First-principles data

Within r²SCAN+rVV10 shifted to the HSE06 gap, CsRuHBr$_6$ [P$\bar{1}$, #2] is found to have a calculated absorption onset relative to the band gap of 0.28 eV, an energy at which direct absorption first reaches 10 per micrometre of 2.03 eV, a direct optical absorption coefficient α at λ = 589 nm of 30 per μm and an ideal solar cell efficiency for a 0.5 μm thick absorber with direct absorption only of 26.3 %.